Calculated properties

a-InZnO (In:Zn = 2:1), O atom (bonded to 3 In and 1 Zn; 3.60 Å from the defect) at interstitial H (charge +1; as a hydroxyl; nearest metals Zn at 2.5 Å, In at 2.6 Å, In at 2.6 Å, Zn at 2.7 Å and In at 2.8 Å) | r²SCAN (remark: not checked against measurements; a learned potential made the glass; without the cell's charged background, about 0.2 eV higher per unit of positive charge; with the core hole its sign may differ) | initial-state O 1s binding-energy shift (relative to its element's mean in the defect-free film): 0.10 eV | initial-state O 1s binding-energy shift (relative to the same atom without the defect): 0.09 eV
amorphous In-Ga-Zn-O (In:Ga:Zn = 1:3:2), O atom (bonded to 1 In and 3 Ga; 3.13 Å from the defect) at interstitial H (charge +1; as a hydroxyl; nearest metals Ga at 2.4 Å, Ga at 2.5 Å, Ga at 2.5 Å, Zn at 2.6 Å and In at 3.1 Å) | r²SCAN (remark: not checked against measurements; a learned potential made the glass; without the cell's charged background, about 0.2 eV higher per unit of positive charge; with the core hole its sign may differ) | initial-state O 1s binding-energy shift (relative to its element's mean in the defect-free film): 0.48 eV | initial-state O 1s binding-energy shift (relative to the same atom without the defect): 0.44 eV
amorphous In-Ga-Zn-O (In:Ga:Zn = 2:1:3), O atom (bonded to 3 In and 1 Zn; 2.26 Å from the defect) at an O vacancy (charge +2; the missing O was bonded to 1 In, 1 Ga and 2 Zn; nearest metals Zn at 2.2 Å, Ga at 2.3 Å, Zn at 2.4 Å, In at 2.6 Å and Zn at 3.4 Å) | r²SCAN (remark: not checked against measurements; a learned potential made the glass; without the cell's charged background, about 0.2 eV higher per unit of positive charge; with the core hole its sign may differ) | initial-state O 1s binding-energy shift (relative to its element's mean in the defect-free film): 0.19 eV | initial-state O 1s binding-energy shift (relative to the same atom without the defect): 0.55 eV
amorphous In-Ga-Zn-O (In:Ga:Zn = 1:1:4), O atom (neighbours Ga at 1.83 Å (which has 4 O), Zn at 1.93 Å (4 O), Zn at 1.94 Å (4 O)), defect-free, quenched sample 5 | r²SCAN (remark: not checked against measurements; a learned potential made the glass) | initial-state O 1s binding-energy shift (relative to its element's mean in the defect-free film): -0.24 eV
Ga2O3 in the amorphous state, O atom (bonded to 3 Ga; 3.24 Å from the defect) at an O vacancy (charge +2; the missing O was bonded to 3 Ga; nearest metals Ga at 2.4 Å, Ga at 2.7 Å, Ga at 2.8 Å, Ga at 3.0 Å and Ga at 3.0 Å) | r²SCAN (remark: not checked against measurements; a learned potential made the glass; without the cell's charged background, about 0.2 eV higher per unit of positive charge; with the core hole its sign may differ) | initial-state O 1s binding-energy shift (relative to its element's mean in the defect-free film): 0.82 eV | initial-state O 1s binding-energy shift (relative to the same atom without the defect): -0.04 eV
a-InZnO (In:Zn = 1:2), O atom (bonded to 2 In and 2 Zn; 2.78 Å from the defect) at interstitial H (charge +1; as a hydroxyl; nearest metals Zn at 2.5 Å, In at 2.6 Å, Zn at 2.6 Å, Zn at 2.6 Å and In at 3.0 Å) | r²SCAN (remark: not checked against measurements; a learned potential made the glass; includes a lasting rearrangement of the glass; without the cell's charged background, about 0.2 eV higher per unit of positive charge; with the core hole its sign may differ) | initial-state O 1s binding-energy shift (relative to its element's mean in the defect-free film): 0.12 eV | initial-state O 1s binding-energy shift (relative to the same atom without the defect): -0.04 eV
a-GaZnO (Ga:Zn = 1:1), O atom (bonded to 1 Ga and 3 Zn; 3.24 Å from the defect) at an O vacancy holding one H (charge +1; as H on metal; the missing O was bonded to 2 Ga and 1 Zn; nearest metals Ga at 1.6 Å, Ga at 2.0 Å, Zn at 2.5 Å, Zn at 3.1 Å and Zn at 3.3 Å) | r²SCAN (remark: not checked against measurements; a learned potential made the glass; without the cell's charged background, about 0.2 eV higher per unit of positive charge; with the core hole its sign may differ) | initial-state O 1s binding-energy shift (relative to its element's mean in the defect-free film): 0.58 eV | initial-state O 1s binding-energy shift (relative to the same atom without the defect): 0.43 eV
a-InGaO (In:Ga = 1:1), O atom (bonded to 2 In and 1 Ga; 3.15 Å from the defect) at an O vacancy holding one H (charge -1; as H on metal; the missing O was bonded to 3 In and 1 Ga; nearest metals Ga at 1.5 Å, In at 2.4 Å, In at 2.4 Å, In at 2.5 Å and Ga at 3.6 Å) | r²SCAN (remark: not checked against measurements; a learned potential made the glass; it may ionize in a larger cell; metals trap two of the electrons, and in HSE06 such forms are almost never as stable as charge +1; without the cell's charged background, about 0.2 eV higher per unit of positive charge; with the core hole its sign may differ) | initial-state O 1s binding-energy shift (relative to its element's mean in the defect-free film): 0.03 eV | initial-state O 1s binding-energy shift (relative to the same atom without the defect): 0.00 eV
amorphous Ga-Zn oxide (Ga:Zn = 5:1), O atom (neighbours Ga at 1.84 Å (which has 4 O), Ga at 1.89 Å (4 O), Ga at 1.92 Å (4 O); 2.33 Å from the defect) at an O vacancy (charge +2; the missing O was bonded to 3 Ga; nearest metals Ga at 1.9 Å, Ga at 2.2 Å, Ga at 2.3 Å, Ga at 3.0 Å and Ga at 3.5 Å) | r²SCAN (remark: not checked against measurements; a learned potential made the glass; without the cell's charged background, about 0.2 eV higher per unit of positive charge; with the core hole its sign may differ) | initial-state O 1s binding-energy shift (relative to its element's mean in the defect-free film): 0.75 eV | initial-state O 1s binding-energy shift (relative to the same atom without the defect): 1.05 eV
amorphous In-Ga-Zn-O (In:Ga:Zn = 3:2:1), O atom (bonded to 1 In and 2 Ga; 3.55 Å from the defect) at interstitial H (charge +1; as a hydroxyl; nearest metals Ga at 2.3 Å, Zn at 2.5 Å, Ga at 2.7 Å, In at 2.7 Å and Ga at 3.0 Å) | r²SCAN (remark: not checked against measurements; a learned potential made the glass; without the cell's charged background, about 0.2 eV higher per unit of positive charge; with the core hole its sign may differ) | initial-state O 1s binding-energy shift (relative to its element's mean in the defect-free film): 0.21 eV | initial-state O 1s binding-energy shift (relative to the same atom without the defect): 0.34 eV
amorphous In-Ga-Zn-O (In:Ga:Zn = 1:3:6), O atom (neighbours Ga at 1.80 Å (which has 4 O), Zn at 1.89 Å (4 O), Zn at 1.95 Å (4 O)), defect-free, quenched sample 8 | r²SCAN (remark: not checked against measurements; a learned potential made the glass) | initial-state O 1s binding-energy shift (relative to its element's mean in the defect-free film): -0.48 eV
a-InGaO (In:Ga = 1:5), O atom (bonded to 1 In and 2 Ga; 3.04 Å from the defect) at interstitial H (charge +1; as a hydroxyl; nearest metals Ga at 2.4 Å, Ga at 2.5 Å, Ga at 2.7 Å, Ga at 2.7 Å and In at 3.5 Å) | r²SCAN (remark: not checked against measurements; a learned potential made the glass; includes a lasting rearrangement of the glass; without the cell's charged background, about 0.2 eV higher per unit of positive charge; with the core hole its sign may differ) | initial-state O 1s binding-energy shift (relative to its element's mean in the defect-free film): -0.02 eV | initial-state O 1s binding-energy shift (relative to the same atom without the defect): 0.45 eV
amorphous In-Ga-Zn oxide (In:Ga:Zn = 4:1:1), O atom (bonded to 2 In and 1 Ga; 3.83 Å from the defect) at interstitial H (charge +1; as a hydroxyl; nearest metals In at 2.4 Å, In at 2.6 Å, In at 2.7 Å, Ga at 2.8 Å and Ga at 2.8 Å) | r²SCAN (remark: not checked against measurements; a learned potential made the glass; includes a lasting rearrangement of the glass; without the cell's charged background, about 0.2 eV higher per unit of positive charge; with the core hole its sign may differ) | initial-state O 1s binding-energy shift (relative to its element's mean in the defect-free film): 0.23 eV | initial-state O 1s binding-energy shift (relative to the same atom without the defect): -0.09 eV
a-GaZnO (Ga:Zn = 1:5), O atom (neighbours Zn at 1.97 Å (which has 3 O), Zn at 1.98 Å (4 O), Zn at 1.98 Å (3 O), Zn at 1.98 Å (4 O); 2.65 Å from the defect) at an O vacancy (charge 0; the missing O was bonded to 4 Zn; nearest metals Zn at 1.5 Å, Zn at 1.8 Å, Zn at 1.9 Å, Zn at 2.5 Å and Zn at 3.3 Å) | r²SCAN (remark: not checked against measurements; a learned potential made the glass; with the core hole its sign may differ) | initial-state O 1s binding-energy shift (relative to its element's mean in the defect-free film): 0.03 eV | initial-state O 1s binding-energy shift (relative to the same atom without the defect): 0.33 eV
amorphous In-Ga-Zn-O (In:Ga:Zn = 1:1:2), O atom (bonded to 1 In, 1 Ga and 1 Zn; 2.97 Å from the defect) at an O vacancy holding two H (charge +2; as one H on metal and a hydroxyl; the missing O was bonded to 1 In, 1 Ga and 2 Zn; nearest metals Zn at 2.0 Å, Zn at 2.0 Å, In at 2.2 Å, Ga at 2.4 Å and Zn at 3.4 Å) | r²SCAN (remark: not checked against measurements; a learned potential made the glass; without the cell's charged background, about 0.2 eV higher per unit of positive charge; with the core hole its sign may differ) | initial-state O 1s binding-energy shift (relative to its element's mean in the defect-free film): 0.07 eV | initial-state O 1s binding-energy shift (relative to the same atom without the defect): 0.32 eV
amorphous In-Ga-Zn oxide (In:Ga:Zn = 1:2:1), O atom (neighbours Ga at 1.83 Å (which has 4 O), Ga at 1.87 Å (4 O), Zn at 1.93 Å (4 O)), defect-free, quenched sample 7 | r²SCAN (remark: not checked against measurements; a learned potential made the glass) | initial-state O 1s binding-energy shift (relative to its element's mean in the defect-free film): 0.74 eV
amorphous In-Ga-Zn oxide (In:Ga:Zn = 10:1:1), O atom (bonded to 4 In; 2.60 Å from the defect) at an O vacancy holding one H (charge +1; as H on metal; the missing O was bonded to 4 In; nearest metals In at 2.1 Å, In at 2.1 Å, In at 2.5 Å, In at 2.9 Å and Zn at 3.7 Å) | r²SCAN (remark: not checked against measurements; a learned potential made the glass; without the cell's charged background, about 0.2 eV higher per unit of positive charge; with the core hole its sign may differ) | initial-state O 1s binding-energy shift (relative to its element's mean in the defect-free film): 0.33 eV | initial-state O 1s binding-energy shift (relative to the same atom without the defect): 0.23 eV
a-InZnO (In:Zn = 1:3), O atom (bonded to 1 In and 3 Zn; 3.34 Å from the defect) at interstitial H (charge -1; as a hydroxyl; nearest metals Zn at 2.5 Å, In at 2.5 Å, Zn at 2.6 Å, In at 2.7 Å and Zn at 2.7 Å) | r²SCAN (remark: not checked against measurements; a learned potential made the glass; it may ionize in a larger cell; metals trap two of the electrons, and in HSE06 such forms are almost never as stable as charge +1; without the cell's charged background, about 0.2 eV higher per unit of positive charge; with the core hole its sign may differ) | initial-state O 1s binding-energy shift (relative to its element's mean in the defect-free film): -0.53 eV | initial-state O 1s binding-energy shift (relative to the same atom without the defect): -0.42 eV
amorphous In-Ga-Zn-O (In:Ga:Zn = 2:1:2), O atom (of a hydroxyl; neighbours Zn at 1.98 Å (which has 4 O), In at 2.31 Å (5 O), In at 2.49 Å (5 O); H at 0.978 Å; 0.98 Å from the defect) at interstitial H (charge -1; as a hydroxyl; nearest metals Zn at 2.4 Å, In at 2.5 Å, Zn at 2.7 Å, In at 2.9 Å and In at 3.0 Å) | r²SCAN (remark: not checked against measurements; a learned potential made the glass; it may ionize in a larger cell; metals trap two of the electrons, and in HSE06 such forms are almost never as stable as charge +1; without the cell's charged background, about 0.2 eV higher per unit of positive charge; with the core hole its sign may differ) | initial-state O 1s binding-energy shift (relative to its element's mean in the defect-free film): 0.56 eV | initial-state O 1s binding-energy shift (relative to the same atom without the defect): 0.28 eV
amorphous In-Ga-Zn oxide (In:Ga:Zn = 3:1:1), O atom (bonded to 1 In, 2 Ga and 1 Zn; to 1 In, 1 Ga and 1 Zn without the defect; 3.71 Å from the defect) at interstitial H (charge -1; as a hydroxyl; nearest metals Ga at 2.4 Å, In at 2.5 Å, In at 2.6 Å, Ga at 2.9 Å and In at 3.1 Å) | r²SCAN (remark: not checked against measurements; a learned potential made the glass; it may ionize in a larger cell; metals trap two of the electrons, and in HSE06 such forms are almost never as stable as charge +1; includes a lasting rearrangement of the glass; without the cell's charged background, about 0.2 eV higher per unit of positive charge; with the core hole its sign may differ) | initial-state O 1s binding-energy shift (relative to its element's mean in the defect-free film): 0.63 eV | initial-state O 1s binding-energy shift (relative to the same atom without the defect): 0.80 eV
a-InZnO (In:Zn = 5:1), O atom (bonded to 1 In and 3 Zn; 3.29 Å from the defect) at an O vacancy holding one H (charge +1; as H on metal; the missing O was bonded to 1 In and 2 Zn; nearest metals Zn at 1.8 Å, Zn at 1.9 Å, In at 2.0 Å, In at 3.2 Å and In at 3.7 Å) | r²SCAN (remark: not checked against measurements; a learned potential made the glass; without the cell's charged background, about 0.2 eV higher per unit of positive charge; with the core hole its sign may differ) | initial-state O 1s binding-energy shift (relative to its element's mean in the defect-free film): 0.18 eV | initial-state O 1s binding-energy shift (relative to the same atom without the defect): 0.16 eV
a-GaZnO (Ga:Zn = 2:1), O atom (bonded to 1 Ga and 2 Zn; 2.91 Å from the defect) at an O vacancy with one H 2.3 Å away (charge -1; as H on metal; the missing O was bonded to 2 Ga and 1 Zn; the metals nearest to the vacant site are Zn at 1.2 Å, Ga at 1.7 Å, Ga at 2.5 Å, Ga at 3.0 Å and Ga at 3.1 Å) | r²SCAN (remark: not checked against measurements; a learned potential made the glass; metals trap two of the electrons; without the cell's charged background, about 0.2 eV higher per unit of positive charge; with the core hole its sign may differ) | initial-state O 1s binding-energy shift (relative to its element's mean in the defect-free film): -0.67 eV | initial-state O 1s binding-energy shift (relative to the same atom without the defect): -0.19 eV
amorphous In-Ga-Zn oxide (In:Ga:Zn = 5:1:6), O atom (bonded to 2 In and 2 Zn; 2.85 Å from the defect) (the higher in shift of 2 such) at an O vacancy with one H 2.4 Å away (charge -1; as H on metal; the missing O was bonded to 1 In and 2 Zn; the metals nearest to the vacant site are Zn at 1.5 Å, Zn at 1.6 Å, In at 2.4 Å, Zn at 2.8 Å and Zn at 2.9 Å) | r²SCAN (remark: not checked against measurements; a learned potential made the glass; it may ionize in a larger cell; metals trap two of the electrons, and in HSE06 such forms are almost never as stable as charge +1; without the cell's charged background, about 0.2 eV higher per unit of positive charge; with the core hole its sign may differ) | initial-state O 1s binding-energy shift (relative to its element's mean in the defect-free film): -0.15 eV | initial-state O 1s binding-energy shift (relative to the same atom without the defect): -0.19 eV
a-InGaO (In:Ga = 3:1), O atom (bonded to 1 In and 2 Ga; 2.88 Å from the defect) at an O vacancy holding two H (charge 0; as two H on metals; the missing O was bonded to 2 In and 2 Ga; nearest metals Ga at 1.8 Å, In at 2.3 Å, Ga at 2.5 Å, In at 2.6 Å and Ga at 3.5 Å) | r²SCAN (remark: not checked against measurements; a learned potential made the glass; with the core hole its sign may differ) | initial-state O 1s binding-energy shift (relative to its element's mean in the defect-free film): 0.01 eV | initial-state O 1s binding-energy shift (relative to the same atom without the defect): -0.08 eV